Simulation summary

- reaction Ru(hfac)2(CO)2* + O* → Ru(hfac)2(CO)* + CO2* on Ru(0001) precovered with 5.0 O per nm², 1.59 nm² cell, hfac: hexafluoroacetylacetonate: RPBE//rev-vdW-DF2 (remark: the barrier may be too high, as the path starts above the reactants' lowest state; a lower path, on which other bonds change too, may exist; the clean surface's cell may differ in width) energy of the transition state less that on the clean surface, both relative to the gas 1.87 eV